HSE06-D3(BJ)//r2SCAN+rVV10 predicts that the reaction Zr-O-H* + ZrCl4 → Zr-O-ZrCl3* + HCl (next cycle's ligand exchange; following O-H* + ZrCl4 → O-ZrCl3* + HCl and then O-ZrCl3* + H2O → O-ZrCl2(OH)* + HCl and then O-ZrCl2(OH)* + H2O → O-ZrCl(OH)2* + HCl and then O-ZrCl(OH)2* + H2O → O-Zr(OH)3* + HCl; the grafted Zr is bonded to one O and one OH of the surface) on α-cristobalite SiO2(101) with 4.9 single silanols per nm² (1.63 nm² cell) has an E_LUMO − E_vac of the slab after reaction, with any gaseous byproduct removed of -2.73 eV.
HSE06-D3(BJ)//r2SCAN+rVV10 predicts that the reaction O-H* + TaF5 → O-TaF4* + HF (first ligand exchange) on hydroxylated Al2O3(0001) of the α phase, with 15.3 bridging OH groups per nm² (1.37 nm² surface cell) has an E_LUMO − E_vac of the slab after reaction, with any gaseous byproduct removed of -1.45 eV.
HSE06-D3(BJ)//r2SCAN+rVV10 predicts that the reaction F* + H* → HF(g) (recombinative desorption) at the two atoms of one dimer (Si-F and Ge-H) on otherwise Cl-terminated Si(001)-(2×1) (2.36 nm² surface cell) (remark: its k-points omit Γ, so the gap may be too wide) has an E_LUMO − E_vac of the slab after reaction, with any gaseous byproduct removed of -4.82 eV.
r2SCAN+rVV10 gives the etch step (*Ge)2(*GeH)Ge• + CHF3(g) → (*Ge)2(*GeH)GeF + CHF2(g) (the dangling bond taking F from CHF3) on H/Ge(100)-(2×1) with H-Ge-Ge-H dimers (1.28 nm² supercell) (remark: its k-points omit Γ, so the gap may be too wide) a vacuum-referenced energy of the slab's lowest unoccupied state after reaction and desorption of any volatile product of -3.83 eV.
HSE06-D3(BJ)//r2SCAN+rVV10 gives the reaction O-Ti(NMe2)3* + H2O → O-Ti(NMe2)2(OH)* + HNMe2 (co-reactant's ligand exchange; following O-H* + Ti(NMe2)4 → O-Ti(NMe2)3* + HNMe2; the grafted Ti is bonded to two O and one OH of the surface) on hydroxylated monoclinic ZrO2(001), with 7.5 bridging OH per nm² (1.07 nm² cell) an E_LUMO − E_vac of the slab after reaction, with any gaseous byproduct removed of -2.12 eV.